Calculated properties

Nb2TaAu2 (No. 139) by DFT-HSE06 -> elastic stiffness coefficient c33 289.9 GPa, elastic stiffness coefficient c44 70.64 GPa, isotropic Poisson ratio (VRH) 0.338, polycrystalline P-wave velocity 4.510 km/s, polycrystalline shear wave velocity 2.230 km/s, θD from elastic constants 286.8 K